Calculations on NiLuZn (P-62m) with SevenNet-l3i5 (machine-learned potential) yield a lowest zone-centre optic mode frequency (negative when imaginary) of 40.83 1/cm.
With MACE-MPA-0 (machine-learned potential), we obtain for Cu2ZnSiS2Se2 (Fmm2, No. 42) (-2% biaxial strain in the (001) plane) a lowest zone-centre optic mode frequency (negative when imaginary) of 70.02 1/cm.
Calculations on Sr2Au (Pnnm, No. 58) with r2SCAN meta-GGA yield a lowest zone-centre optic mode frequency (negative when imaginary) of 36.81 1/cm.
With SevenNet-0 (machine-learned potential), we obtain for CsLiO2Cl (Cm, No. 8) a lowest zone-centre optic mode frequency (negative when imaginary) of 46.92 1/cm.
Calculations on SrMg2AuGa (I4mm, No. 107) with GGA-PBEsol yield a lowest zone-centre optic mode frequency (negative when imaginary) of 76.41 1/cm, a phonon-induced electrical resistivity parallel to the basal plane at 300 K of 17.01 uOhm cm, a phonon-limited electrical resistivity ρ_c at 300 K of 13.52 uOhm cm, an electron-phonon coupling strength λ of 0.430 and an electron mean free path at 300 K of 7.513 nm.
With HSE06 hybrid DFT, we obtain for MgZn3S4 (R3m, No. 160) a lowest zone-centre optic mode frequency (negative when imaginary) of 53.22 1/cm.
Calculations on SrTa2O6 (P4/mmm, No. 123) with DFT-LDA yield a lowest zone-centre optic mode frequency (negative when imaginary) of 69.03 1/cm.
With GGA-PBEsol, we obtain for WCo3Al2 (P4/mmm, No. 123) (+1.5% biaxial strain in the (001) plane) a lowest zone-centre optic mode frequency (negative when imaginary) of 124.6 1/cm.
With GGA-PBEsol, we obtain for Ge-III (+1.12% shear strain between [110] and [001]) a lowest zone-centre optic mode frequency (negative when imaginary) of 49.09 1/cm.
With GGA-PBEsol, we obtain for Ba2Sr2Ag (P4/mmm, No. 123) a lowest zone-centre optic mode frequency (negative when imaginary) of 33.02 1/cm, a phonon-induced electrical resistivity parallel to the basal plane at 300 K of 53.03 uOhm cm, a phonon-limited electrical resistivity ρ_c at 300 K of 56.80 uOhm cm, an electron-phonon coupling strength λ of 0.248 and an electron mean free path at 300 K of 6.660 nm.
Calculations on Rb3KI8 (Cm, No. 8) with r2SCAN meta-GGA yield a lowest zone-centre optic mode frequency (negative when imaginary) of 15.14 1/cm, a ⟨ε_∞⟩ of 4.542 and a long-wavelength refractive index n_∞ averaged over polarisation directions of 2.131.
Calculations on GeSiO4 (Cmmm, No. 65) (+1.5% shear strain between [001] and [100]) with GGA-PBEsol yield a lowest zone-centre optic mode frequency (negative when imaginary) of 181.2 1/cm, a directionally averaged lattice thermal conductivity κ_L at 300 K of 48.96 W/m-K and a directionally averaged lattice thermal conductivity at 300 K without isotope scattering of 51.33 W/m-K.
Calculations on zinc-blende AlN (-1% uniaxial strain along [110]) with r2SCAN meta-GGA yield a lowest zone-centre optic mode frequency (negative when imaginary) of 663.5 1/cm, a ⟨ε_∞⟩ of 4.248 and a long-wavelength refractive index n_∞ averaged over polarisation directions of 2.061. When unstrained AlN (wurtzite, P63mc) is measured, the refractive index is 2.15 (300 K, infrared). When unstrained AlN (zinc blende, F-43m) is measured, the electronic permittivity is 4.2.
Calculations on K2NiF4-type Ca2SiO4 with r2SCAN meta-GGA yield a lowest zone-centre optic mode frequency (negative when imaginary) of 202.1 1/cm.
Calculations on CdSiN2 (I-42d) (at 5 GPa) with r2SCAN meta-GGA yield a lowest zone-centre optic mode frequency (negative when imaginary) of 130.2 1/cm, a ⟨ε_∞⟩ of 5.283, a long-wavelength refractive index n_∞ averaged over polarisation directions of 2.298 and a birefringence (n_e − n_o) of -0.061.
Calculations on Sc2Pd3Pt (R-3m, No. 166) with HSE06 hybrid DFT yield a lowest zone-centre optic mode frequency (negative when imaginary) of -83.00 1/cm.